Calculated properties

Q: What does HSE06-D3(BJ)//r2SCAN+rVV10 give for the reaction Hf(HCOO)3* + HCOOH(g) → Hf(HCOO)4* + H* (on O) at a top Hf atom (originally bonded to 5 O) on a-HfO$_2$ surface, no adsorbates (1.19 nm² cell) (remark: not checked against measurements; a state may be metastable; one patch of a glass that a learned potential made)?
A: The reaction energy of the ligand's uptake is -1.31 eV.